compound & case & method & remark & result \\
\hline
monoclinic Ga₂O₃ & Ge substitutional on Ga complexed with a Ga-site vacancy, charge -1, spin 1/2, on the Ga site with 4 O at a mean 1.84 Å and the Ga site with 4 O at a mean 1.84 Å, about Cs symmetry, nucleus: Ga with 4 O at 1.84 Å, 4.23 Å from the atom with the most spin & HSE06 hybrid DFT & this charge is never the stable one; the isotropic part lacks core polarization & isotropic ⁶⁹Ga hyperfine coupling a 5.96 MHz; axial ⁶⁹Ga hyperfine coupling b (A∥ = a + 2b) 3.24 MHz \\
TS of the addition channel leading to MoO(NH₂NH)(OH)F₂ in the gas-phase reaction of MoO₂F₂ with N₂H₄ & singlet path & ωB97X-D3(BJ) & - & magnitude of the imaginary frequency 1486 cm-1; total Hirshfeld charge on the first reactant's atoms -0.18 e \\
the aqueous equilibrium [Cu(H2O)6]²⁺ + C3H4N2 ⇌ [Cu(C3H4N2)(H2O)5]²⁺ + H2O & ligand, in any protonation state: pyrazole & r²SCAN-D4/SMD//B3LYP-D4 with 12 explicit outer waters & the same calculation in ωB97M-V/SMD missed its lab check; the method's mean absolute error on like measurements is 1.9 log units & log10 of the binding constant at 25 °C 4.5 \\
gaseous P(OH)2 & name: dihydroxophosphorus & ωB97M-V//ωB97X-D3(BJ) & not checked against measurements & vertical ionization energy 7.48 eV; adiabatic ionization energy 7.00 eV \\
As in place of one Ru atom in the top plane of the Ru(10-10) surface & - & BEEF-vdW on rescaled rev-vdW-DF2 geometries & the same calculation in rev-vdW-DF2 missed its lab check on pure metals & substitution energy (As taken from gaseous AsH3 minus 3/2 H2, Ru returned to solid Ru) -2.44 eV; segregation energy (from the like site 4.6 Å deep, negative if this site is favored) -2.55 eV \\
the aqueous conversion of [Ni(C6H4O2)(OH)(H2O)3]⁻ (octahedral, triplet, ligand bound by 2 phenolic O) to [Ni(C6H4O2)(OH)(H2O)2]⁻ (square pyramidal, triplet, ligand bound by 2 phenolic O) & balanced by liquid water; ligand, in any protonation state: catecholate & r²SCAN-D4/SMD//B3LYP-D4 with no outer waters & not checked against measurements & standard Gibbs energy change at 25 °C 7.6 kJ/mol \\
amorphous indium gallium oxide (1:1 In:Ga) with one O replaced by N & charge 0, with N bonded to Ga at 1.91 Å, Ga at 1.96 Å, In at 2.13 Å & r2SCAN meta-GGA & a learned potential made the glass & Bader charge of that N -1.16 e \\
Si dangling bond (backed by three N) with added S near the interface of SiO2 on Si3N4 & 2.0 Å into the amorphous Si3N4 from interface 1 & HSE06 hybrid DFT & one site in one model & net spin moment (charge state -1) 0.00 μB; length of the S atom's shortest bond, to Si (charge state -1) 2.01 Å; intrinsic atomic orbital (IAO) charge of the S atom (charge state -1) -0.72 e \\
α-Al₂O₃ & Nb substitutional on Al, charge +2, atom: O with 1 Nb at 1.89 Å and 3 Al at 1.90 to 2.08 Å, 1.9 Å from the defect & HSE06 ΔSCF on r²SCAN geometries & such values missed their lab check & core-level O 1s binding-energy shift (relative to the perfect crystal) 1.55 eV \\
hydroxylated m-HfO₂(-111) with terminal and bridging OH coverages of 2.3 and 2.3 nm⁻² & O atom (bonded to C, and to Hf of the surface) of intact adsorbed tBuCOOH, coverage 0.76 per nm² & r²SCAN on r²SCAN+rVV10 geometries & at best metastable, as a reacted form is lower & Bader charge of O (ground state) -1.27 e; Bader charge of O (with the core hole, counting its charge) -0.74 e; adsorbate's gain of Bader electrons with the core hole (which overstates the charge transfer) 0.15 \\
gaseous Ti(C5Me5) & name: (pentamethylcyclopentadienyl)titanium & ωB97X-D3(BJ) & a ground state's spin is unsure & Hirshfeld charge on the Ti atom 0.05 e; Hirshfeld charge on the pentamethylcyclopentadienyl ligand -0.05 e; Hirshfeld spin population on the Ti atom 2.79; Hirshfeld spin population on the pentamethylcyclopentadienyl ligand 0.21 \\
hydrogenated amorphous carbon (a-C:H, 36 at.% H, C₉₆H₅₄ cell) & one Xe atom, at one cell's lowest site, centred 2.94 Å from the nearest atom of the undisturbed glass, closest contact Xe to H 2.96 Å, at rest & r²SCAN+rVV10 & the glass is a bond-switching model & Bader charge of Xe 0.03 e; largest displacement of an atom of the glass 0.03 Å; strain energy of the glass 0.00 eV \\